Computed values

Compound & Case & Method & Remark & Result \\
\hline
sphalerite zinc telluride & phosphorus substitutional on tellurium neighboring an aluminum substitutional on zinc, charge 0, C3v symmetry, local vibrational mode: the 2nd highest of 6 found about its light atoms, 2-fold degenerate & PBEsol at r2SCAN's lattice & the defect has a further local mode, which wasn't calculated; further local modes may be missing & ω$_{harm}$ (64-site cell, 1 k-point) 317 cm^-1 \\
Al–O bond cleavage in AlCl2(H2O)-OAl(OH)2(H2O) (a cluster model of Al2O3) by HCl in aqueous solution & 3 further explicit waters, etchant at 1 mol/L, its parts already together, a path on which the metal first binds the new group & PBE0-D3(BJ)/SMD//B3LYP-D4 & this method missed its lab check; the metal has fewer neighbors than in many solids, so may react far more easily than its film; the metal may hold too few waters; ωB97M-V's barriers on metals are below measured ones; forms with a further bridge, which can be much lower, were left out & Gibbs free energy of activation ΔG‡ at 25 °C for the greatest climb from the reactants or any previously reached minimum 68.0 kJ/mol; common logarithm of the transition-state theory (TST) rate per bond per second with 1 molar pre-associated etchant at 25 °C 0.9 \\